Calculated properties

1. BN (#187), 2D sheet, 1 ML: PBE0@PBE electron affinity 0.68 eV [experiment: BN (cubic, F-43m): electron affinity -0.3 eV]
2. Sn2NBr (Pmn21): SCAN harmonic mean of the directional hole effective masses 0.778 m₀
3. Pb$_{5}$S$_{3}$Se$_{2}$ (#12), neutral Se-site vacancy, vs. pure elements, 30 atoms/cell: r2SCAN meta-GGA ΔE$_{f}$ 2.53 eV
4. B20 CoSi (P213), (001) surface, 6.7 Å film: DFT (PBE) mean NN distance 2.304 Å, separation of the film's two opposite outermost atomic planes 5.124 Å, shortest interatomic distance 2.285 Å
5. RuO2 (P42/mnm), (100) surface, 6.7 Å film: DFT (PBEsol) E$_{surf}$ 1.71 J/m2
6. MgZnAl4O8 (F-43m): MS2 electron effective mass m* 0.36 m₀
7. Sn4Se7S (P3m1): rVV10 bulk elastic modulus 35 GPa
8. Ag (#225): DFT (PBE) DOS within ~0.2 eV of E$_{F}$ 0.255 states/eV per atom, Fermi velocity averaged over the Fermi surface 14.44 10⁵ m/s
9. MoSiC2 (P63mc), neutral Si vacancy, 32-atom cell: DFT (PBEsol) DOS within ~0.4 eV of E$_{F}$ 0.403 states/eV per atom
10. CoCl$_{2}$, neutral Co-on-Cl antisite defect in a sheet, calculated in a cell of 36 atoms: DFT (PBE) (remark: doubtful) VBM depth below vacuum 6.00 eV
11. Al$_{2}$Cu (#164): DFT (PBEsol) DOS within ~0.4 eV of E$_{F}$ 0.253 states/eV per atom
12. W2C (Pbcn), neutral W interstitial, 24-atom cell, W-rich: DFT (PBEsol) ΔE$_{f}$ 7.81 eV
13. NbTi$_{2}$Hf$_{2}$N$_{5}$ (#160): DFT-LDA (remark: doubtful: it includes the strain energy of another functional's geometry) heat of formation -2.23 eV atom⁻¹
14. In2TeSe (P3m1), sheet, 3 layers: rev-vdW-DF2 (remark: doubtful) VBM depth below vacuum 5.57 eV
15. Mg$_{4}$Li$_{4}$As$_{3}$P (#215): rev-vdW-DF2 mean atomic volume 19.3 Å^3/atom
16. SnTiSe$_{4}$ (#156), substitutional Bi on the Sn site, 1/4 substitution: PBE+D3(BJ) ΔE$_{sub}$ 1.03 eV
17. MoTiWS$_{6}$ (#156), substitutional As on the S site (site 5 of 6), with 16.7% arsenic: r²SCAN+D3(BJ) cell length a 3.236 Å, c-axis length 17.92 Å, mean distance between the dopant and its 3 nearest neighbours 2.554 Å, change in cell volume per atom -0.485 %
18. Ge3Si3N8 (P-6): HSE06@PBE calculated widest DOS gap near the Fermi level E$_{F}$ 4.606 eV, calculated energy separation between the highest filled and lowest empty states 4.606 eV
19. Mo$_{3}$TaS$_{8}$ (#187), substitutional Cl on the S site (site 1 of 4), 1/24 substitution: PBE+D3(BJ) ΔE$_{sub}$ -0.51 eV
20. (110) NaCl-type BiY surface, t$_{film}$ = 6.6 Å: r2SCAN meta-GGA E$_{surf}$ 1.10 J/m2
21. RuTiCaBaO$_{6}$ (#47): DFT (PBE) DOS within ~0.4 eV of E$_{F}$ 0.378 states/eV per atom
22. Sn$_{2}$SiGe$_{3}$ (#8): PET-OMat-S (machine-learned potential) elastic-constant Debye temperature T$_{D}$ 288.3 K
23. (010) AlIn$_{2}$PSb$_{2}$ surface (#8), t$_{film}$ = 6.6 Å: DFT (PBEsol) mean NN distance 2.529 Å, separation of the film's two opposite outermost atomic planes 5.090 Å, shortest interatomic distance 2.318 Å
24. (110) rock-salt SnSe surface, t$_{film}$ = 8.4 Å: rev-vdW-DF2 E$_{surf}$ 0.39 J/m2